At the PET-OMAD-S (machine-learned potential) level, PtPI [P3m1] (remark: doubtful: it includes the strain energy of another functional's geometry) shows an energy of formation of -0.20 eV per atom.
At the r²SCAN level, Mg2CdHg3S6 [Cm] shows an energy of formation of -0.80 eV per atom.
At the MACE-MPA-0+D3(BJ) (machine-learned potential) level, Bi3Te2Se [P3m1] shows an energy of formation of -0.27 eV per atom.
At the DFT-LDA level, ordered PtGe0.5Si0.5 [Pmn2_1] shows an energy of formation of -0.62 eV per atom.
According to PET-OMat-S (machine-learned potential), a 2D form of BiSbSTe2 [R3m] (1 monolayer) (remark: doubtful: it includes the strain energy of another functional's geometry) has an energy of formation of -0.18 eV per atom.
According to GGA-PBE, ordered In0.25Ga0.75P0.25As0.5Sb0.25 [Pm] has an energy of formation of -0.22 eV per atom.
At the r2SCAN+rVV10 level, ordered TaWS0.5Se3.5 [Pm] (remark: doubtful: it includes the strain energy of another functional's geometry) shows an energy of formation of -0.79 eV per atom.
According to PET-MAD-S 1.6 (machine-learned potential), W2MoGe3Si3 [Cm] has an energy of formation of -0.13 eV per atom.